DFT results

crystal; symmetry; method; result
Pd2PtCu2Au2; C2/m; DFT (r2SCAN); "average Bader volume of Pd 14.8 Å3; average Bader volume of Pt 17.2 Å3; average Bader volume of Cu 11.1 Å3; average Bader volume of Au 17.4 Å3"
SrAuGa; P-6m2, No. 187; DFT (r2SCAN); "elastic stiffness constant C11 103 GPa; elastic stiffness constant C12 60.2 GPa; elastic stiffness constant C13 38.4 GPa; elastic stiffness constant C33 51.0 GPa; elastic stiffness constant C44 27.6 GPa"
KReCl₆; F-43m, No. 216; r²SCAN+rVV10; "rhenium 5d density of states at the Fermi energy per eV per rhenium atom 2.40; chlorine 3p density of states at the Fermi energy per eV per chlorine atom 0.39"
ZnVF₅; C2/c, No. 15; r²SCAN+U; "V–F nearest-neighbor distance 1.90 Å; Zn–F nearest-neighbor distance 1.93 Å"
K2NaInBi2; Ibam; r²SCAN+rVV10; "ratio of bulk modulus to shear modulus 1.83; P-wave velocity VP 2.57 km/s; shear wave velocity 1.44 km/s; mean sound speed 1.61 km/s; Debye temperature (ΘD) 145 K; minimum phonon thermal conductivity 0.28 W m⁻¹ K⁻¹"
BiCrO₃; Pnma, No. 62; r²SCAN+U; Cr-projected spin moment magnitude from a calculation with spin-orbit coupling 2.41 Bohr magnetons
Ag₄ICl₃; I-42m, No. 121; r²SCAN+rVV10; V/N 28.0 Å³ per atom
Zr₄Ta₂Ge₃C₃; C2/c, No. 15; DFT (r2SCAN); "average Bader charge of Zr 1.66 e; average Bader charge of Ta 1.43 e; average Bader charge of Ge -1.08 e; average Bader charge of C -2.09 e"
Sr₄In₂N; I4₁/amd, No. 141; DFT (r2SCAN); "elastic stiffness constant C11 70.3 GPa; elastic stiffness constant C12 25.4 GPa; elastic stiffness constant C13 21.5 GPa; elastic stiffness constant C33 57.6 GPa; elastic stiffness constant C44 27.2 GPa; elastic stiffness constant C66 31.2 GPa"
Li₈Hg₂In; R-3m, No. 166; DFT (r2SCAN); "average Bader charge of Li 0.85 e; average Bader charge of Hg -2.05 e; average Bader charge of In -2.66 e"
VPtGe; P2₁/m, No. 11; DFT (r2SCAN); Fermi-level density of states 0.38 per eV per atom
RbAuUTe₃; Cmcm, No. 63; r²SCAN+rVV10; "average Bader charge of Rb 0.79 e; average Bader charge of Au -0.41 e; average Bader charge of U 1.78 e; average Bader charge of Te -0.72 e"
CuCoPdS₄; Imma, No. 74; DFT (r2SCAN); "reflectance (λ = 450 nm) 46 %; reflectance (λ = 550 nm) 50 %; reflectance (λ = 633 nm) 48 %; reflectance (λ = 650 nm) 48 %"
LaPtGe₃; I4mm, No. 107; DFT (r2SCAN); "bare intraband plasma frequency ħω_p 4.67 eV; smallest eigenvalue of the unscreened plasma frequency tensor 3.00 eV; energy of the lowest plasmon mode 15.45 eV; absorptance averaged over the solar spectrum in the opaque limit 42 %; fraction of daylight transmitted by a 10-nm-thick film 18 %; bandwidth of hyperbolic dispersion 0.00 eV"
BaGaH₅; P2₁, No. 4; GW (G0W0@r²SCAN); calculated Eg 5.31 eV
Pd₁₃Te₂; P-1, No. 2; DFT (r2SCAN); "Drude plasma energy ħΩ_p 3.14 eV; square root of the mean-square Fermi velocity 3.04 ×10⁵ m/s; bulk resistivity × electron mean free path 16.3 ×10⁻¹⁶ Ω m²; lowest Drude plasma frequency 2.79 eV; ωp,max 3.39 eV; resistivity–mean free path product along the best axis 14.6 ×10⁻¹⁶ Ω m²"